r²SCAN gives the Mg_{Si}-V_{C} complex in 4H-CSi (space group #186) (4H polytype, charge state 0, point group Cs) an interatomic distance d_Mg–C from the defect Mg, averaged over 3 adjacent C atoms of 2.086 Å and a total spin magnetic moment of 0 Bohr magnetons.